First-principles data

At the DFT-PBEsol level, 3R-copper gallium oxide ((0001) plane strained biaxially by +2.4%) shows a lowest optical-branch frequency at the BZ center (negative for an imaginary mode) of 129.9 cm-1, a Tr(κ_L)/3 at 300 K of 20.57 W/mK and a phonon thermal conductivity perpendicular to the c-axis at 300 K of 14.71 W/mK. According to DFT-PBEsol, cubic perovskite cesium cadmium chloride has a lowest optical-branch frequency at the BZ center (negative for an imaginary mode) of 45.88 cm-1.